First-principles data

1. the 180° domain wall on (21-30) in wurtzite Al0.500Ga0.500N, an IDB* with a kink every 2½ cells, whose step moves those kinks, one random arrangement of 216 sites: r²SCAN+rVV10 average bond length of Al in the domain interior 1.892 Å, average bond length of Ga in the domain interior 1.943 Å, average aluminum bond length at the domain wall 1.887 Å, average gallium bond length at the domain wall 1.935 Å
2. clean (110) surface of tungsten, reaction AlMe3 → AlMe2* + Me* (AlMe3 = trimethylaluminium) at a full inhibitor layer of acetic acid (bound by AcOH → C2H3O2* + ½ H2; 7.4 per nm²), surface cell area 1.48 nm², p = 10 Pa: transition-state theory on r²SCAN+rVV10 (remark: not checked against measurements; from a constrained structure, not a true saddle; the final products' energy is unknown; with estimated vibrations) log10(r_net / s⁻¹) per site at 150 °C, competing reactions neglected -54.7, log10(r_net / s⁻¹) per site at 250 °C, competing reactions neglected -44.0, log10(r_net / s⁻¹) per site at 350 °C, competing reactions neglected -37.2
3. pristine RuAl(110), C atom (bonded to 2 H, C and Al, and to Ru of the surface; C-C 1.53 Å, C-Al 2.20 Å, C-surface Ru 2.32 Å) of intact adsorbed AlEt3, adsorption density 1.00 nm⁻²: r²SCAN ΔSCF on r²SCAN+rVV10 geometries (remark: not checked against measurements) core-level C 1s binding-energy shift (relative to C bonded to 2 H, C and Al in gaseous AlEt3, after adding the adsorbate-free surface's work function) -0.56 eV, initial-state part of the C 1s shift (relative to C bonded to 2 H, C and Al in gaseous AlEt3, after adding the adsorbate-free surface's work function) 2.12 eV, final-state (screening) part of the C 1s shift (relative to C bonded to 2 H, C and Al in gaseous AlEt3, after adding the adsorbate-free surface's work function) -2.68 eV
4. surface reaction CH3CHCH_ads → CH3CCH_ads + H_ads on TiN(100), N/Ti termination: rev-vdW-DF2 (remark: not checked against measurements) ΔE of reaction with adsorbates at infinite separation 1.32 eV
5. short-circuited TiN(111)/wz-AlN(0001)/TiN(111) heterostructure with each electrode terminated by its Ti plane, single-domain film of 6 cation layers, sharp interfaces, rocksalt TiN electrodes strained to the film lattice: PBEsol with a finer k-mesh on r²SCAN+rVV10 geometries (remark: the same calculation in r2SCAN+rVV10 missed its lab check; the film is so thin that its interfaces distort its middle; sensitive to spin; includes any change in the interface's bonding) n-type SBH difference between polarization states (away from minus toward the electrode) -0.23 eV
6. YNiB4 (I4/mmm, No. 139), r2SCAN-relaxed structure: LAK + Boltzmann transport with a constant mean free path (remark: not checked against measurements) transverse ordinary magnetoresistance Δρ/ρ0 (three-axis mean, B × mean free path = 100 T·nm) 2.3 %, transverse ordinary magnetoresistance Δρ/ρ0 (three-axis mean, B × mean free path = 1000 T·nm) 49 %, longitudinal orbital magnetoresistance Δρ/ρ at Bℓ = 100 T nm, averaged over three axes 1.0 %, longitudinal orbital magnetoresistance Δρ/ρ at Bℓ = 1000 T nm, averaged over three axes 23 %
7. bare monoclinic WO3(001), ordered monolayer of the amine C12H27N (R-NH2 → RNH2*, R = dodecyl): BEEF-vdW on rev-vdW-DF2 geometries (remark: not checked against measurements; a small difference, which magnifies errors) ΔE_rxn per additional molecule for a coverage change from 1.84 to 3.69 nm⁻² (exothermic if negative) -1.8 eV
8. Al on the Si site at the (101) twin boundary in MnP-type NiSi, one segregated atom for every 1.01 nm² of boundary: RPBE (remark: not checked against measurements; the fracture surfaces are metastable) ΔW_sep per solute atom (Rice-Wang), solute at the most stable site of either fracture surface, negative for embrittlement 0.08 eV
9. bare W(110) versus amorphous SiO2 with 4.1 OH per nm², initial uptake of HfCl4 after the inhibitor 1-hexene (100 Pa; a layer with a one-molecule gap in each cell wherever it stays), precursor at 10 Pa: transition-state theory on r²SCAN+rVV10 (no better than guessing on published processes) (remark: this method missed its lab check on sticking probabilities; first steps on ideal surfaces, not a film's selectivity; one patch of a glass that a learned potential made; the slab has a lower form; this approach missed its lab check on selectivity; uptake on SiO2 is rough; uptake on W(110) is rough) log10[uptake rate on W(110) / uptake rate on SiO2] at 150 °C -1.0
10. surface reaction RhI2* → RhI* + I* on the Si-terminated MnP-type RhSi(011) surface (axes b < a < c): rev-vdW-DF2 (remark: this method puts whole depositions too far uphill) ΔE of reaction with adsorbates at infinite separation 0.29 eV
11. Si0.5Ge0.5(100)-(2×1):H (1 H per dimer atom), reaction Ge-H* + BuSH → Ge-SBu* + H2 (BuSH = butanethiol), surface cell area 1.22 nm², p = 10 Pa: transition-state theory on HSE06-D3(BJ)//r²SCAN+rVV10 (remark: r2SCAN+rVV10 missed its lab check on sticking probabilities; one random arrangement of the alloy; with estimated vibrations) log10 of the rate constant from the adsorbed state in s⁻¹ at 250 °C -4.7
12. V_O in a-In-Ga-Zn-O (In:Ga:Zn = 1:2:1), average over 8 sites with 1 In + 2 Ga around the O site, EF at the CBM, relative to ½O2: HSE06 (remark: a learned potential made the glass; not checked against measurements) charged-state formation energy (q = 0) 3.58 eV
13. an isolated pair of neutral Ga and Re atoms, lowest electronic state found, classical scattering by the repulsive part of the potential, by centre-of-mass energy: scalar-relativistic LDA (remark: not checked against measurements) MTCS at 100 eV 4.46 Å², MTCS at 300 eV 2.87 Å², MTCS at 1000 eV 1.64 Å², MTCS at 3000 eV 0.929 Å²
14. HfO2 (Pca2_1, No. 29), Mn interstitial, ground-state configuration along the migration path: PBEsol (remark: depends on the cell's size; the supercell may bias an open shell's anisotropy; not checked against measurements) lowest eigenvalue of the elastic dipole tensor in charge state +3, with the Fermi level at the VBM (positive for lattice expansion) 12.1 eV, second-largest principal value of the elastic dipole tensor Pij at q = +3 with the Fermi level at the valence band edge (positive sign for expansion) 13.2 eV, largest principal value of the elastic dipole tensor in charge state +3 with the Fermi level at the VBM (positive for lattice expansion) 28.9 eV
15. α-quartz SiO2, Mg-H pair (Mg_Si–H_i), charge 0, spin 1/2, about C1 symmetry, nucleus: Si with 4 O at 1.61 to 1.62 Å, 3.81 Å from the atom with the most spin: r²SCAN on HSE06 geometries (remark: the isotropic part lacks core polarization) ²⁹Si Fermi contact term 20.4 MHz, anisotropic part b of the silicon-29 hyperfine interaction (where A∥ = a + 2b) -0.91 MHz
16. CF2 on a Si(100)-(2×1) slab whose dimer atoms each carry one Cl, coverage 0.85 per nm², reacted: its C on 2 Si, inserted into a surface bond, and in the surface 1 Si-Si bond opened: ωB97M-V//r²SCAN+rVV10 (remark: not checked against measurements; other products may be lower) adsorption energy with surface reaction, referenced to the gas-phase molecule (exothermic negative) -2.16 eV
17. Al2Sc (Fd-3m, No. 227), Al self-interstitial: PBEsol + transition-state theory with r²SCAN vibrations (remark: the same calculation in r2SCAN missed its lab check on diffusion in compounds; a lower path may exist) log10 of the defect diffusion coefficient in cm²/s at 300 °C -3.0
18. In3S4 (Fd-3m), r2SCAN structure: r²SCAN + Boltzmann transport with a constant mean free path (remark: this method missed its lab check) initial slope dρ_H/dB of the ordinary Hall resistivity at 295 K (negative if electron-like) -8.96 ×10⁻¹⁰ m³/C
19. the gas-phase dissociative ionization e⁻ + Ni(OH) → Ni⁺ + OH + 2 e⁻: B2GP-PLYP-D3(BJ)//ωB97X-D3(BJ) (remark: not checked against measurements; the double hybrid and the other functionals disagree; spin-contaminated; an electronic state is unsure) thermodynamic threshold energy at 0 K 10.19 eV
20. amorphous In-Ga-Zn oxide (In:Ga:Zn = 10:1:1), 12 O atoms (those within 4 Å of the defect) at an O vacancy holding one H (charge -1; as H on metal; the missing O was bonded to 3 In; nearest metals In at 2.1 Å, In at 2.2 Å, In at 2.4 Å, Ga at 2.9 Å and In at 3.5 Å): r2SCAN (remark: not checked against measurements; a learned potential made the glass; it may ionize in a larger cell; metals trap two of the electrons, and in HSE06 such forms are almost never as stable as charge +1; includes a lasting rearrangement of the glass; without the cell's charged background, about 0.2 eV higher per unit of positive charge) average initial-state O 1s BE shift vs. the same atoms in the defect-free cell -0.01 eV
21. amorphous InGaZnO4 (cooled at 270 K/ps), O atom (bonded to 1 In and 2 Ga; 2.72 Å from the defect) at interstitial H (charge -1; as H on metal; nearest metals Ga at 1.6 Å, Zn at 3.0 Å, In at 3.0 Å, Zn at 3.1 Å and Ga at 3.2 Å): r2SCAN (remark: not checked against measurements; a learned potential made the glass; usually not the lowest form at this charge; includes a lasting rearrangement of the glass; without the cell's charged background, about 0.2 eV higher per unit of positive charge; with the core hole its sign may differ) initial-state contribution to the O 1s binding energy shift from the average over O atoms in the defect-free film -0.53 eV, defect-induced initial-state shift in the O 1s binding energy of the same atom -0.11 eV
22. the aqueous equilibrium C2H4O2 ⇌ C2H3O2⁻ + H⁺, ligand, in any protonation state: acetate: r²SCAN-D4/SMD//B3LYP-D4 with no outer waters and a literature proton hydration energy (remark: the same calculation in ωB97M-V/SMD missed its lab check; the method's mean absolute error on like measurements is 3.4 log units) pKa value at 25 °C 8.2
23. the aqueous equilibrium [Ru(H2O)6]²⁺ + C3H2O4²⁻ ⇌ [Ru(C3H2O4)(H2O)4] + 2 H2O, ligand, in any protonation state: malonate: LC-ωPBE-D3(BJ)/SMD//B3LYP-D4 with no outer waters (remark: the same calculation in ωB97M-V/SMD missed its lab check; the method's mean absolute error on like measurements is 8.8 log units) decadic logarithm of the complexation constant at 25 °C 15.9
24. BF3* dissociation to BF2* + F* at the (0001) surface of ruthenium: optB88-vdW//rev-vdW-DF2 (remark: not checked against measurements) ΔE of reaction with adsorbates at infinite separation 0.56 eV